At the r²SCAN+D3(BJ) level, the (001) surface of MgB2C2 (Pnnm) (6.9 Å film) shows an E_vac − E_CBM of 3.65 eV.
According to rVV10, a nanosheet of SnSe5 (No. 12) (1 layer) has an E_vac − E_CBM of 5.41 eV.
At the DFT-r2SCAN level, the (11-20) surface plane of CrCdO6I (No. 149) (10.2 Å film) (remark: not the ground state) shows an E_vac − E_CBM of 5.15 eV.
According to TM, the (110) surface plane of RuWO5 (No. 38) (5.4 Å film) has an E_vac − E_CBM of 5.90 eV.
According to DFT (LDA), a nanosheet of ZrS2Br2 has an E_vac − E_CBM of 4.87 eV.
At the BEEF-vdW level, the (010) surface plane of Ga3PAs2 (No. 36) (10.2 Å film) shows an E_vac − E_CBM of 4.03 eV.
According to optB88-vdW, the (010) surface plane of SrYAuSe3 (No. 11) (4.1 Å film) has an E_vac − E_CBM of 4.00 eV.
According to DFT-PBEsol, the (11-20) surface plane of BaHfAs2 (No. 194) (4.0 Å film) has an E_vac − E_CBM of 3.09 eV.
According to DFT-r2SCAN, the (100) surface of Cd2ZnTe3 (C2) (6.7 Å film) has an E_vac − E_CBM of 3.52 eV.
At the rVV10 level, a nanosheet of CaTlBr3 (No. 11) (1 layer) shows an E_vac − E_CBM of 2.86 eV.
According to r²SCAN+rVV10, a sheet of MnS2 (P63mc) (1 layer) has an E_vac − E_CBM of 5.42 eV.
According to DFT-r2SCAN, the (110) surface plane of Al2PAs (No. 122) (9.8 Å film) has an E_vac − E_CBM of 4.51 eV.
According to HSEsol+SOC, the (110) surface plane of GeTe2 (No. 122) (20.5 Å film) has an E_vac − E_CBM of 4.74 eV.
According to DFT-PBEsol, the (11-20) surface of BaGaSnH (P3m1) (9.0 Å film) has an E_vac − E_CBM of 3.44 eV.
At the DFT (LDA) level, a nanosheet of BSe (No. 164) (3 layers) shows an E_vac − E_CBM of 3.03 eV.
At the r²SCAN+rVV10 level, a sheet of WMoO6 (Pm) (1 layer) (remark: doubtful) shows an E_vac − E_CBM of 7.00 eV.
At the rev-vdW-DF2 level, a nanosheet of Li2H6PtO6 (No. 147) (1 layer) shows an E_vac − E_CBM of 2.03 eV.
According to HSEsol+SOC, the (100) surface plane of AgSbS2 (No. 62) (12.3 Å film) has an E_vac − E_CBM of 4.87 eV.
At the EV93 level, the (11-20) surface plane of Al4PAsSb2 (No. 156) (4.1 Å film) shows an E_vac − E_CBM of 3.29 eV.
At the mTASK level, the (11-20) surface plane of CaBe2P2 (No. 164) (9.3 Å film) shows an E_vac − E_CBM of 1.67 eV.
At the TM level, the (11-20) surface plane of KYO2 (No. 194) (5.1 Å film) shows an E_vac − E_CBM of 1.42 eV.
At the DFT-PBEsol level, the (001) surface plane of HfS2 (No. 227) (10.2 Å film) shows an E_vac − E_CBM of 5.21 eV.
At the DFT-PBEsol level, the (100) surface of In4GaP5 (I-4) (9.1 Å film) shows an E_vac − E_CBM of 3.80 eV.
According to DFT (LDA), the (110) surface of In2AlP3 (Cmc21) (8.0 Å film) has an E_vac − E_CBM of 4.01 eV.
At the DFT-PBEsol level, the (10-11) surface of SrO (P63/mmc) (9.0 Å film) shows an E_vac − E_CBM of 2.68 eV. In experiments on SrO (Fm-3m), the electron affinity is 1 eV.
At the N12-SX level, the (11-20) surface of YCuSe2 (P3m1) (4.0 Å film) shows an E_vac − E_CBM of 2.70 eV.
According to DFT-r2SCAN, the (001) surface of rutile HfO2 (P42/mnm) (9.6 Å film) has an E_vac − E_CBM of 1.72 eV. Experiment gives HfO2 (phase not stated) an electron affinity of 2.5 eV.
At the DFT-PBEsol level, the (100) surface plane of rutile PbO2 (10.0 Å film) shows an E_vac − E_CBM of 7.26 eV.
According to HISS, a (11-20) film of GdCuO2 (about 7 Å thick (on the ordered crystal's own axes), with Ga for the outermost Gd) has an E_vac − E_CBM of 2.86 eV.
At the DFT-PBEsol level, the (100) surface plane of BaMgS2 (No. 62) (3.6 Å film) shows an E_vac − E_CBM of 2.27 eV.
At the EV93 level, a nanosheet of Pt2SSe3 (remark: doubtful) shows an E_vac − E_CBM of 4.10 eV.
According to r²SCAN+D3(BJ)-ATM, the (110) surface plane of Al2NP (No. 26) (6.0 Å film) has an E_vac − E_CBM of 3.18 eV.